[PBEsol on HSE06 geometries] wurtzite zinc monoxide, Al_{Zn}–V_{Zn} complex, charge +1, spin 1, about Cs symmetry, nucleus: O with 3 Zn at 2.00 to 2.01 Å, with the most spin, mean of 2 alike: a_iso(¹⁷O) = -8.72 MHz, anisotropic part b of the ¹⁷O hyperfine interaction (A∥ = a_iso + 2b) = -28.2 MHz, nuclear quadrupole coupling constant of ¹⁷O = -2.98 MHz, N↑ − N↓ in the atom's Voronoi cell = 0.423 electrons
[PBEsol on HSE06 geometries] α-quartz silicon(IV) oxide, Mg_{Si}, charge -1, spin 1/2, about C1 symmetry, nucleus: O with 1 Si at 1.65 Å and 1 Mg at 2.01 Å, with the most spin (remark: HSE06, which gave the structure, may spread the hole too far): a_iso(¹⁷O) = -16.9 MHz, anisotropic part b of the ¹⁷O hyperfine interaction (A∥ = a_iso + 2b) = -73.8 MHz, nuclear quadrupole coupling constant of ¹⁷O = -7.22 MHz, N↑ − N↓ in the atom's Voronoi cell = 0.503 electrons
[r2SCAN on HSE06 geometries] alpha-aluminium oxide, V_{Al}, charge 0, spin 3/2, about C3 symmetry, nucleus: O with 3 Al at 1.87 to 1.94 Å, with the most spin, mean of 3 alike (remark: the ground state is unsure; in a test radical the isotropic part was over 25% off the all-electron value): a_iso(¹⁷O) = -29.8 MHz, anisotropic part b of the ¹⁷O hyperfine interaction (A∥ = a_iso + 2b) = -36.7 MHz
[PBEsol on HSE06 geometries] disilicon dinitride oxide [Cmc2_1], Al_{Si}, charge +1, spin 1, about C1 symmetry, nucleus: O with 2 Si at 1.61 to 1.64 Å, 2.71 Å from the atom with the most spin: a_iso(¹⁷O) = -1.07 MHz, anisotropic part b of the ¹⁷O hyperfine interaction (A∥ = a_iso + 2b) = -3.08 MHz, nuclear quadrupole coupling constant of ¹⁷O = -4.96 MHz, N↑ − N↓ in the atom's Voronoi cell = 0.037 electrons
[r2SCAN on HSE06 geometries] hafnium dioxide [Pca2_1], V_{Hf}, charge -3, spin 1/2, about C1 symmetry, nucleus: O with 2 Hf at 2.11 to 2.12 Å and 1 O at 2.20 Å, with the most spin (remark: this charge is never the stable one; the electron may be partly the host's own; in a test radical the isotropic part was over 25% off the all-electron value): a_iso(¹⁷O) = -92.8 MHz, anisotropic part b of the ¹⁷O hyperfine interaction (A∥ = a_iso + 2b) = -118 MHz
[PBEsol on HSE06 geometries] indium gallium zinc oxide [P2/m], O_{i}, Ga and Zn ordered in rows, charge -1, spin 1/2, about Cs symmetry, nucleus: O with 1 Ga at 1.92 Å, 2 Zn at 1.95 to 1.96 Å and 1 O at 2.08 Å, part of the defect and with the most spin (remark: this charge is never the stable one; the state is in doubt): a_iso(¹⁷O) = -46.2 MHz, anisotropic part b of the ¹⁷O hyperfine interaction (A∥ = a_iso + 2b) = -70.2 MHz, nuclear quadrupole coupling constant of ¹⁷O = -5.57 MHz, N↑ − N↓ in the atom's Voronoi cell = 0.445 electrons
[DD-PBE0 on HSE06 geometries] bixbyite In2O3 [Ia-3], Fe on In's site, charge 0, spin 5/2, on the In site with 6 O at a mean 2.19 Å, about C2 symmetry, nucleus: O with 3 In at 2.12 to 2.19 Å and 1 Fe at 2.16 Å, 2.16 Å from the atom with the most spin, mean of 2 alike: a_iso(¹⁷O) = -7.19 MHz, anisotropic part b of the ¹⁷O hyperfine interaction (A∥ = a_iso + 2b) = -3.07 MHz, nuclear quadrupole coupling constant of ¹⁷O = 1.30 MHz, N↑ − N↓ in the atom's Voronoi cell = 0.083 electrons
[r2SCAN on HSE06 geometries] β-gallia, C_{O}, charge +3, spin 1/2, on the O site with 3 Ga at a mean 1.91 Å, about C1 symmetry, nucleus: O with 1 C at 1.37 Å and 2 Ga at 1.94 to 2.20 Å, 1.37 Å from the atom with the most spin (remark: this charge is never the stable one; in a test radical the isotropic part was over 25% off the all-electron value): a_iso(¹⁷O) = -18.3 MHz, anisotropic part b of the ¹⁷O hyperfine interaction (A∥ = a_iso + 2b) = -13.9 MHz